Q: What does vdW-DF-C09 give for silver metaborate in I-42d?
A: The calculated Eg^dir is 1.669 eV.